DFT results

HSE06 run on monoclinic zirconia (P2_1/c), Sr incorporated on the Zr sublattice, charge -1, spin 1/2, about C1 symmetry, nucleus: Zr with 7 O at 2.03 to 2.32 Å, 3.92 Å from the atom with the most spin (remark: this charge is never the stable one; the isotropic part lacks core polarization) finished: axial ⁹¹Zr hyperfine coupling b (A∥ = a + 2b) = -3.78 MHz